Calculated properties

When the (In_Hf + Hᵢ) complex in baddeleyite-type HfO₂ (N↑ − N↓ equivalent to 1 μB at q = -1 and 0 μB at q = -2, higher-lying local minimum at q = -1) is calculated with HSE06 + one-dimensional multiphonon theory (remark: one charge is never the lowest (negative U); the pair isn't bound at some charges; the host also self-traps holes; other routes probably dominate; depends on where the coupling is taken; such values missed their lab check badly, and real capture can be far faster), the direct multiphonon capture cross-section at 300 K (hole capture at charge -2) is 2.2e-16 cm², the direct multiphonon capture cross-section at 150 K (hole capture at charge -2) is 1.2e-16 cm², the direct multiphonon capture cross-section at 450 K (hole capture at charge -2) is 5.9e-16 cm², the direct multiphonon capture coefficient at 300 K (hole capture at charge -2) is 1.5e-09 cm³/s and the activation energy of the capture cross-section near 300 K (hole capture at charge -2) is 0.05 eV.

When Zr on Zn's site in Zn2SnO4 (P4122) (on the 4a site with 6 O neighbours at a mean 2.13 Å) is calculated with DD-RSH-CAM + a hydrogenic model with r2SCAN's band mass (remark: less sure for a partly filled d or f shell; the host's gap may be too wide), the transition level above valence band (+2/+1) is 4.67 eV, the transition level below conduction band (+2/+1) is 0.11 eV, the transition level above valence band (+1/0) is 4.75 eV and the transition level below conduction band (+1/0) is 0.03 eV.

We ran r2SCAN molecular dynamics on one impact of a neutral 25 eV Ar atom on α-quartz SiO₂(0001) (9.7 geminal silanols per nm²) with 6.3 OH per nm² replaced by Cl (θ = 0°, aim point 0.1 Å from the topmost Si atom, impact parameters 1.97 Å to Cl at 2.7 Å above the top and 1.32 Å to H at 1.7 Å above the top, T = 0 K) (remark: the total energy wasn't well conserved; one trajectory, not a mean) and found that its kinetic energy of the atoms that stay (at the run's end, after 444 fs) is 5.15 eV, its gain in potential energy (at the run's end, after 444 fs) is 5.09 eV and its energy carried off by the damping that stands for the surrounding solid (at the run's end, after 444 fs) is 12.71 eV.

When the (C_O + C_O) complex in ordered Hf₀.₅Zr₀.₅O₂ (Pc) (polar orthorhombic phase, Hf and Zr in alternate (001) planes, charge +1, spin 1/2, on the O site with 2 Hf and 2 Zr at a mean 2.19 Å and the O site with 2 Hf and 2 Zr at a mean 2.19 Å, about C1 symmetry, nucleus: O with 2 Hf at 2.05 to 2.12 Å and 1 Zr at 2.06 Å, 2.71 Å from the atom with the most spin) is calculated with r2SCAN on HSE06 geometries (remark: this charge is never the stable one), the quadrupole coupling eQVzz/h of ¹⁷O is 1.23 MHz and the net spin on the atom (in its Voronoi cell) is 0.029 electrons.

We ran PBE0-D3(BJ)/SMD//B3LYP-D4 on the aqueous cleavage of the Si-O bond of SiH(CH₃)₂-OSiH₃ (a cluster model of a silylated oxide or low-k film) by HF (explicit solvation by 3 further H2O, 1 mol dm⁻³ etchant, by an associative mechanism) (remark: this method missed its lab check) and found that its Gibbs energy barrier at 25 °C (largest rise from the reactants or any minimum reached first) is 84.9 kJ/mol and its log10 of the Eyring rate per bond in s⁻¹ (25 °C, 1 mol/L of etchant) is -2.1.

When the pre-reactive complex for gas-phase ligand exchange between HfH₂F₂ and BH₃ to form HfH₃F and BH₂F (total electron spin 0) is calculated with ωB97M-V//ωB97X-D3(BJ) (remark: not checked against measurements), the enthalpy at 298 K relative to the separated reactants is -212.4 kJ/mol.

When the band of the Si-N stretch of NH2 bonded to Si (mixed with the motion of the slab's own bonds; 6 modes per cell) at the reacting site before the step N-H* + HfBr4 → N-HfBr3* + HBr on β-Si₃N₄(0001) with surface densities of 6.0 nm⁻² for NH₂ and 6.0 nm⁻² for NH (A_cell = 1.5 nm²) is calculated with PBEsol, the mean length of the stretching bonds is 1.732 Å.

We ran binary-encounter-Bethe (BEB) theory on G0W0 levels//ωB97X-D3(BJ) on gaseous SnS2 (name: tin disulfide) (remark: this method missed its lab check) and found that its peak total electron-impact ionization cross section is 12.3 Å².

We ran RPBE//r2SCAN+rVV10 on the reaction N (adatom) + As (top layer) → N (top layer) + As (adatom) (an adatom's exchange into the top layer) on clean (110)-oriented GaAs surface (lateral cell area of 1.35 nm²) (remark: not checked against measurements) and found that its reverse barrier (largest rise from a minimum to a saddle) is 1.41 eV.

When interstitial H in amorphous In2O3 (in cells of 150 atoms) (mean over sites, Fermi level at the conduction band minimum, against ½H₂) is calculated with HSE06 (relaxed in HSE06) (remark: a learned potential made the glass; not checked against measurements), the formation energy (charge +1) is -1.32 eV and the formation energy (charge -1, counting only the hydride at -1) is 1.75 eV.

We ran rev-vdW-DF2 on the reaction Co(tmeda)Cl2* → Co(CH3N(CH2)CH2CH2N(CH3)CH3)Cl2* + H* on Co/Si-terminated CoSi(100) precovered with 10.2 H per nm² (1.56 nm² cell, tmeda: tetramethylethylenediamine) (remark: this method missed its lab check on clean surfaces' barriers; the clean surface was searched harder than the layer; it binds differently on the clean surface) and found that its energy of the transition state less that on the clean surface, both relative to the gas is 2.84 eV.

We ran ωB97X-D3(BJ) on the gas-phase oxidative-addition pathway from Ru(C₆H₆) + SiHCl₃ to RuH(SiCl₃)(C₆H₆) and found that its Si-H distance (reacting bond in the second reactant) is 1.47 Å, its Si-H Mayer bond order (reacting bond in the second reactant) is 0.94 and its Hirshfeld charge on the Si in the second reactant is 0.35 e.